Calculations on tetragonal (P4mm) BaTiO$_{3}$(001) sandwiched between RuO$_{2}$-terminated SrRuO$_{3}$(001) electrodes under short-circuit conditions (17 cation planes thick, ending in BaO, cubic perovskite SrRuO3 strained to fit the film, abrupt single-domain model, with Ca in place of all the outermost cations at its top interface, polarized away from the top interface, at the interface that the polarization points toward) with r²SCAN+rVV10 (remark: not checked against measurements) yield a d(outermost film cations–first electrode plane) of 1.97 Å, an intralayer buckling of the electrode's 1st layer of 0.03 Å, a Bader charge per unit area of the electrode half nearer the interface of -1.83 e/nm², an avg. Bader charge, outermost film O of -1.19 e and a greatest out-of-plane protrusion of the film's O atoms past its interfacial cation layer of -0.10 Å.

With DFT-PBEsol, we obtain for Sc-doped wurtzite GaN with Sc on 16.7% of cation sites ((0001) layer under equibiaxial strain of +3%, one Ga$_{40}$Sc$_{8}$N$_{48}$ special quasi-random cell, domain-wall-free polarity inversion through the h-BN-like layered structure) a half the switched polarization along c of 113.2 μC/cm2.

With transition-state theory on r²SCAN+rVV10, we obtain for the reaction MoO2Cl* + H2 → MoHO2* + HCl on amorphous WO3 with 4.1 OH per nm² (a model of tungsten's native oxide), carrying the product of O-H* + MoO2Cl2 → O-MoO2Cl* + HCl (1.46 nm² slab cell, gas phase at 10 Pa) (remark: not checked against measurements; one patch of a glass that a learned potential made; the precursor's own reaction is doubtful) an activation energy from the local Arrhenius slope for gaseous product desorption at 250 °C of 0.25 eV, a base-10 logarithm of the Arrhenius A factor for release of the gaseous product from the surface, in s⁻¹, at 250 °C of 14.5 and a log10 of the desorption rate constant of the gaseous product in s⁻¹ at 250 °C of 12.1.

Calculations on the reaction Ta(CH3O)5(g) + Si2H6(g) → TaSi2(s) + 5 CO(g) + 21/2 H2(g) with CCSD(T) with measured sublimation enthalpies and rev-vdW-DF2's formation energy of the solid yield a heat of reaction at 298 K (ΔH) of 6.61 eV.

Calculations on SF$_{6}$ on α-quartz SiO$_{2}$(0001) with 9.7 geminal silanols per nm² (molecular adsorbate, areal density 0.70 nm⁻²) with HSE06-D3//r²SCAN+rVV10 (remark: the same calculation in r2SCAN+rVV10 missed its lab check) yield an adsorption energy E$_{ads}$ (negative = exothermic) of -0.21 eV.

Calculations on O_i in a melt-quenched a-InGaZnO$_{4}$ model, dT/dt = -270 K/ps during the quench (site average, E$_{F}$ at the conduction-band edge, referenced to ½O$_{2}$) with HSE06 (relaxed in HSE06) (remark: a learned potential made the glass; not checked against measurements, and a related check on crystals missed) yield an E^f (q = 0) of 0.89 eV, an E^f (q = -1) of 0.09 eV and an E^f (q = -2) of -1.26 eV.

With DFT (r2SCAN), we obtain for TiSi$_{2}$ (Fddd) (C54, lattice parameters b < a < c, under purely uniaxial tensile stress in the [100] direction) a transverse strain along [010] at 1% tensile strain of -0.1 %, a transverse strain along [010] at 2.5% tensile strain of -0.2 %, a transverse strain along [010] at 5% tensile strain of -0.3 %, a transverse strain along [010] at 7.5% tensile strain of -0.5 %, a transverse strain along [010] at 8.8% tensile strain of -0.6 % and a transverse strain along [010] at 10% tensile strain of -0.7 %.

Calculations on the gas-phase reaction PH2(tBu) + HF → PH(tBu)F + H2 with ωB97M-V//PBE0-D3(BJ) in PySCF (remark: not checked against measurements; the barrier from the reactants' complex may be much higher) yield a ΔH^‡ at 298 K for one step, referenced to isolated reactants of 233.4 kJ mol⁻¹.

With r²SCAN+rVV10//rev-vdW-DF2, we obtain for CH3C(C)CH2 adsorbed on Mo/N-terminated β-Mo2N(001) (remark: the same calculation in rev-vdW-DF2 missed its lab check) a formation energy with CH$_{4}$(g) and H$_{2}$(g) as reference states of 3.05 eV.

With r²SCAN-D4//ωB97X-D3(BJ), we obtain for dissociative electron attachment to gas-phase GeOCl yielding Cl⁻ and GeO (remark: not checked against measurements) a thermodynamic energy threshold E$_{thr}$ at 0 K of -1.87 eV.

Calculations on the N vacancy at the intrinsic stacking fault on (111) in AlN (F-43m) (charge +1) with r²SCAN (VASP) (remark: not checked against measurements; uncertain by about 0.02 eV from the potential step across the fault) yield a dopant segregation energy at the site closest to the fault plane, taken from the side of the polar fault with the lower dopant energy, negative values meaning segregation is favored of 0.332 eV and a dopant segregation energy at the most favorable site near the fault, taken from the side of the polar fault with the lower dopant energy, negative values meaning segregation is favored of 0.007 eV.

Calculations on an O atom (bonded to 2 Ga and 1 Zn; 3.08 Å from the defect) at interstitial H (charge -1; as H on metal; nearest metals Zn at 1.7 Å, Zn at 2.0 Å, Zn at 2.2 Å, Zn at 3.0 Å and Ga at 3.2 Å) in non-crystalline Ga-Zn oxide of metal composition Ga:Zn = 1:5 with DFT (r2SCAN) (remark: such values missed their lab check; a learned potential made the glass; usually not the lowest form at this charge) yield a NQCC C_Q for ¹⁷O of 5.37 MHz and a η$_{Q}$ of 0.64.